Simulation summary

HgNi (space group Pm-3m) ((001) biaxial strain, ε = -2.25%) was studied in rev-vdW-DF2, where its minimum optical phonon frequency ω_min at the Γ point (imaginary modes negative) equals 169.7 cm^-1.
CsScTe2 (space group Ama2) was studied in PBEsol, where its minimum optical phonon frequency ω_min at the Γ point (imaginary modes negative) equals 22.76 cm^-1, its average electronic part of the relative permittivity equals 4.643 and its orientationally averaged refractive index in the long-wavelength limit equals 2.155.
Within PBEsol, Pd3PtAg2S6 (space group P-3m1) (under an applied pressure of 16 GPa) is found to have a minimum optical phonon frequency ω_min at the Γ point (imaginary modes negative) of 86.80 cm^-1.
FeSi-type RuSi (+0.5% strain applied along the [110] axis) was studied in SOGGA11, where its minimum optical phonon frequency ω_min at the Γ point (imaginary modes negative) equals 167.2 cm^-1.